DFT results

Formula & Symmetry & Method & Volume [Å³ per atom] \\
\hline
Na4ZnAsP & R3m & DFT (PBEsol) & 25.6 \\
BaTeS2 & P4mm & PET-OMAD-S (machine-learned potential) & 27.4 \\